initially clean W(110) with 21.2 O atoms added per nm², recoil ejection of O from the surface, 0.85 nm² slab at 0 K, outermost O launched along the outward normal, 1 bond to substrate W by DFT-r2SCAN -> length of its O-W bond to the surface (before the kick) 1.70 Å, Bader charge of the kicked O (before the kick) -0.72 e, mean Bader charge of the W bonded to it (before the kick) 2.57 e